First-principles data

When the (010) facet of BaBrHO (Pnma) (8.6 Å film) is calculated with GGA-PBEsol, the calculated smallest direct gap is 4.374 eV.
When H_i[0] in nickel (Ni) (R-3m) (27-atom cell) is calculated with LDA (VWN), the DOS within ~0.4 eV of EF is 1.582 states/eV per atom, the spin polarisation in the vicinity of the Fermi level is -63.39 % and the maximum spin magnetic moment on a single atom is 0.661 μB.
We ran PBEsol+D3(BJ) on the (100) surface of SnGe4C (I-4m2) (3.8 Å film, hydrogen-capped) (remark: doubtful: it includes the strain energy of another functional's geometry) and found that its surface formation energy with respect to the bulk and H2 molecules is 0.187 J/m2.
When Cu_Pt in Ca3Pt6PdB2 (calcium platinum palladium boride) (C2/m) (1 in 18) is calculated with r²SCAN, the DOS within ~0.4 eV of EF is 0.238 states/eV per atom.
We ran SG4 on ordered Y2Si0.5Ge0.5S (I-4m2) (remark: doubtful: it includes the strain energy of another functional's geometry) and found that its formation enthalpy is -1.50 eV per atom.
We ran EV93 on iron digermanide (FeGe2) (P42/mnm) and found that its strong-absorption edge at α = 10 × 10⁴ cm⁻¹ is 1.379 eV, its reflectance R at λ = 589 nm is 46.72 %, its refractive index at a wavelength of 589 nm is 4.943, its optical constant k at λ = 589 nm is 1.337, its refractive index at a wavelength of 193 nm is 1.298 and its optical constant k at λ = 193 nm is 2.680.
When a neutral In-on-As antisite (site 1 of 3) in In5AlAs3Sb3 (Pm) (24-atom cell) is calculated with r²SCAN, the average outward displacement of the defect's nearest neighbors is 0.107 Å and the displacement d_max of the most displaced host atom is 0.193 Å.
We ran r²SCAN on Ga_B (site 1 of 2) in beta-tin tetraborate (1 in 16) and found that its cell length a is 11.06 Å, its b-axis lattice constant is 4.523 Å, its lattice constant c is 4.264 Å, its avg. dopant–NN distance (4 neighbors) is 1.801 Å and its volumetric strain based on volume per atom is 3.716 %.